Pb2BiTaO6 in R-3 was studied in PBE, where its lattice constant a equals 6.152 Å, its lattice constant c equals 14.21 Å, its density equals 9.628 g/cm³, its mean distance to the nearest neighbour equals 2.166 Å, its shortest distance from O to its first shell of neighbours equals 2.015 Å and its longest distance from O to its first shell of neighbours equals 2.015 Å.
Ti2NbN3 in Fmmm was studied in PBEsol, where its lattice constant a equals 4.278 Å, its lattice constant b equals 4.280 Å, its lattice constant c equals 12.78 Å, its density equals 6.550 g/cm³ and its mean distance to the nearest neighbour equals 2.094 Å.
CsGeI2Br in Pmmm (P = 0.5 GPa) was studied in PBE, where its lattice constant a equals 4.423 Å, its lattice constant b equals 5.495 Å, its lattice constant c equals 8.123 Å, its density equals 4.536 g/cm³, its mean distance to the nearest neighbour equals 3.126 Å and its shortest distance from I to its first shell of neighbours equals 3.050 Å.
Within PBEsol, Mg2CdZnO4 in Pm (biaxial ε∥ = +2%, (001) plane) is found to have a lattice constant a of 5.433 Å, a lattice constant b of 3.391 Å, a lattice constant c of 5.690 Å, a density of 4.600 g/cm³, a mean distance to the nearest neighbour of 2.004 Å and a shortest distance from Mg to its first shell of neighbours of 1.942 Å.